Formula  Space group  Functional  Result
Al6PtLa2Si4  R-3m  r2SCAN  interband ε2 at 3 eV 16; interband ε2 at 5 eV 10
Al3Cu  Pnma  r2SCAN  Cu–Al nearest-neighbor distance 2.48 Å
SnInSr2  P4/mmm  r2SCAN  Re(ε) at 633 nm -8.4; optical dielectric constant (imaginary part, 633 nm) 8.3
Al3Cu2NiHf3  P-62m  r2SCAN  average interband contribution to Im(ε) in the 800–2500 nm range 39
GaIrNi  Cm  r2SCAN  density of states at the Fermi energy including spin-orbit interaction 0.51 per eV per atom
PON3F2  P-1  r2SCAN+rVV10 shifted to the HSE06 gap  principal refractive index at 589 nm (33° from b) 1.46; n(589 nm) at 32° from the a axis 1.48; refractive index (589 nm, 5° from c) 1.93
CuZr4P  P4/mcc  r2SCAN  elastic stiffness constant C11 194 GPa; elastic stiffness constant C12 98.2 GPa; elastic stiffness constant C13 93.0 GPa; elastic stiffness constant C33 185 GPa; elastic stiffness constant C44 66.3 GPa; elastic stiffness constant C66 31.9 GPa
SnPt2MgSr  I-4m2  r2SCAN  interband ε2 at 3 eV 9.1; interband ε2 at 5 eV 4.9